DFT results

palladium ditelluride (P-3m1) | r²SCAN+SOC | electronic density of states near the Fermi level (within about 0.4 eV) 0.482 states/eV per atom
Si4C (C2/m), neutral Si vacancy (site 3 of 4), 30-atom cell, Si-rich | DFT-PBEsol | E<sub>f</sub> 0.38 eV
Ta3Mo2Rh (Cmmm) | r²SCAN+SOC (remark: doubtful: it includes the strain energy of another functional's geometry) | E<sub>f</sub> -0.35 eV per atom
Ti<sub>5</sub>TaSb<sub>2</sub> (P-4m2) | DFT (LDA) | electronic density of states near the Fermi level (within about 0.4 eV) 1.397 states/eV per atom